r2SCAN + SOC run on NaCl-type PSc, n-type conduction (remark: The undoped crystal's own electrons and holes change the coefficient by 10 μV/K or more up to 10²¹ per cm³ at 300 K, up to 10²¹ at 600 K and up to 10²¹ at 900 K, and the second set's often at heavier doping and lower temperature too. Those values hang on the overlap, and on giving electrons and holes the same relaxation time. r2SCAN can close a real gap. HSE06 gives these bands no gap) finished: thermoelectric power at 900 K and a carrier density of 1e+18 cm⁻³ = -11 μV/K, thermoelectric power at 900 K and a carrier density of 1e+19 cm⁻³ = -12 μV/K, thermoelectric power at 900 K and a carrier density of 1e+20 cm⁻³ = -12 μV/K, thermoelectric power at 900 K and a carrier density of 1e+21 cm⁻³ = -19 μV/K
HSE06 + SOC run on zinc-blende SZn (space group F-43m, No. 216), holes in the valence band finished: thermoelectric power at 900 K and a carrier density of 1e+18 cm⁻³ = 734 μV/K, thermoelectric power at 900 K and a carrier density of 1e+19 cm⁻³ = 536 μV/K, thermoelectric power at 900 K and a carrier density of 1e+20 cm⁻³ = 340 μV/K, thermoelectric power at 900 K and a carrier density of 1e+21 cm⁻³ = 158 μV/K